Simulation summary

crystal & space group & system & method & remark & result \\
\hline
reaction Ru(tmm)(CO)2* → Ru(tmm)(CO)* + CO* on Ru(0001) & - & tmm: trimethylenemethane & r2SCAN+rVV10//rev-vdW-DF2 & the same calculation in rev-vdW-DF2 missed its lab check; the barrier may be too low, as DFT didn't follow the whole path & ETS − EIS, with the adsorbed reactant as initial state 0.44 eV \\
CH₂C(O)CHC(CH₂)O* → CH₂CCHC(CH₂)O* + O* on the Sc/Si-terminated ScSi(010) surface (lattice constants c < a < b) & - & - & optB88-vdW//rev-vdW-DF2 & the same calculation in rev-vdW-DF2 missed its lab check & ETS − EIS, with the adsorbed reactant as initial state 1.60 eV \\
amorphous In-Ga-Zn-O (In:Ga:Zn = 3:1:1) & - & O atom (neighbours Ga at 1.86 Å (which has 4 O), In at 2.12 Å (5 O), In at 2.37 Å (6 O); 2.2 Å from the defect) at an O vacancy (charge +2; the missing O was bonded to 2 In and 1 Ga; nearest metals Ga at 1.9 Å, In at 2.2 Å, In at 2.2 Å, In at 3.4 Å and In at 3.8 Å) & HSE06 on r2SCAN geometries & such values missed their lab check; a learned potential made the glass; includes a lasting rearrangement of the glass & nuclear quadrupole coupling constant C_Q of ¹⁷O 5.11 MHz; η (EFG) 0.55 \\
amorphous InGaZnO₄ film surface with an areal OH density of 6.9/nm² & - & reaction O-H* + Ru(tmm)(CO)3 → O-Ru(CO)3(tmm·H)* (Ru(tmm)(CO)3 = tricarbonyl(trimethylenemethane)ruthenium), 1.16 nm² surface unit cell & r2SCAN+rVV10 & one patch of a glass that a learned potential made; the slab has a lower form & H-C distance of the bond formed in the reaction, in the product geometry 1.09 Å; Ru-O distance of the bond formed in the reaction, in the product geometry 2.10 Å \\
bixbyite In₂O₃ & Ia3̄, no. 206 & Bi on the In site (Bi_{In}), lowest-energy configuration for each charge state & hybrid DFT (HSE06) & the supercell may bias an open shell's anisotropy; not checked against measurements & change in defect formation energy at -1.5% volumetric strain under hydrostatic deformation, charge state +1, Fermi level at the VBM 102 meV; change in defect formation energy at +1.5% volumetric strain under hydrostatic deformation, charge state +1, Fermi level at the VBM -98 meV; change in defect formation energy at -2% biaxial strain in the (001) plane, most favorable orientation, charge state +1, Fermi level at the VBM 167 meV; change in defect formation energy at +2% biaxial strain in the (001) plane, most favorable orientation, charge state +1, Fermi level at the VBM -111 meV; ΔE_form (-1% strain, uniaxial stress ∥ [110], q = +1, EF at VBM, most stable orientation) 23 meV; ΔE_form (+1% strain, uniaxial stress ∥ [110], q = +1, EF at VBM, most stable orientation) -23 meV \\
bare monoclinic ZrO2(-111) & - & Si atom (bonded to 2 N and 2 C) of intact adsorbed SiMe2(NMe2)2, coverage 0.75 per nm² & r2SCAN ΔSCF on r2SCAN+rVV10 geometries & not checked against measurements & Si 2p3/2 core-level shift relative to Si bonded to 2 N and 2 C in gas-phase SiMe2(NMe2)2 0.82 eV; initial-state part of the Si 2p3/2 shift (relative to Si bonded to 2 N and 2 C in gaseous SiMe2(NMe2)2) 1.94 eV; final-state (screening) part of the Si 2p3/2 shift (relative to Si bonded to 2 N and 2 C in gaseous SiMe2(NMe2)2) -1.12 eV \\
gas-phase dissociative ionization e⁻ + Si(OMe)(OEt) → Si(OEt)⁺ + OCH3 + 2 e⁻ & - & - & ωB97M-V//ωB97X-D3(BJ) & not checked against measurements & 0 K thermochemical threshold energy 10.70 eV \\
Cs (single atom) / free-standing 1L h-BN with one V_B & - & at the relaxed adatom position & r2SCAN+rVV10 & - & net Bader charge of Cs 0.88 e; atomic moment of cesium by Hirshfeld analysis 0.00 μB; M_tot 2 μB; shortest cesium–nitrogen distance 2.96 Å \\